compound; symmetry; system; functional; average distance from each atom to its closest neighbor [Å]; film thickness measured between the outermost atomic centers [Å]; minimum interatomic distance [Å]
Ag3Ti2(110) surface; P4/nmm; 4.7 Å slab; r²SCAN; 2.709; 2.887; 2.537